First-principles data

formula, symmetry, method, remark, heat of formation [eV per atom]
Cd3ZnS3Se, "R3m, no. 160", PBEsol+D3, -, -0.72
B4N3P, "Imm2, no. 44", LDA, doubtful: it includes the strain energy of another functional's geometry, -0.72
SnSrTi2O6, "Amm2, no. 38", PBE, -, -2.70
ordered Sn0.2Si0.3Ge0.5, "R3m, no. 160", r²SCAN, doubtful: it includes the strain energy of another functional's geometry, 0.09
La2ScAlO6, "P21/c, no. 14", MACE-MPA-0 (machine-learned potential), -, -3.56
CuTaO3, "R-3c, no. 167", PBEsol, doubtful: it includes the strain energy of another functional's geometry, -2.03
CoNi3Ag2Sn2, "Pm, no. 6", PBEsol, -, 0.09
Au2ZnSnS4, "I-42m, no. 121", r²SCAN, -, -0.32